Compound; Case; Theory; Remark; Bader charge of C (ground state) [e]; Bader charge of C (with the core hole, counting its charge) [e]; Adsorbate's gain of Bader electrons with the core hole (which overstates the charge transfer); Range of the initial-state C 1s shifts over the like atoms (highest less lowest) [eV]
a-SiO₂ with OH coverage of 4.1 nm⁻²; "C atom (in C7H11NZr; bonded to H, 2 C and Zr; one of 5 alike) of the adsorbed product of the step O-H* + O-Zr(C5H5)(NMe2)2* → (O)2Zr(C5H5)(NMe2)* + HNMe2 (earlier: ZrCp(NMe2)3 binds at O-H and loses NMe2 as HNMe2), surface coverage 0.69 nm⁻²"; r2SCAN on r2SCAN+rVV10 geometries; "one small patch, and a learned potential made the glass; the surface is metastable, as it has a lower form; the product may have lower forms"; -0.18; -1.27; 0.16; 0.15